Task: estimate the r²SCAN+rVV10 result for Mn substituting for Ti in TiTaAlC (space group P-6m2) (1 in 8).
Answer: near-Fermi-level density of states (DOS, window half-width ≈ 0.4 eV) 0.335 states/eV per atom, spin polarisation near the Fermi level 6.14 %, net spin magnetization integrated over the cell 3.071 μ_B and largest atomic spin magnetic moment 3.052 μ_B

Q: What does HSE06 give for the (110) facet of Ca5PdAg4 (space group P4/mmm) (5.1 Å film) (remark: doubtful)?
A: The workfunction is 2.62 eV.

Q: What does HSE12s give for Ba8Bi5Se (space group I-4)?
A: The near-Fermi-level density of states (DOS, window half-width ≈ 0.4 eV) is 0.613 states/eV per atom.

Q: What does PET-OMAD-S (machine-learned potential) give for TaIrRh (space group P6_3/mmc)?
A: The E_f is -0.58 eV atom⁻¹.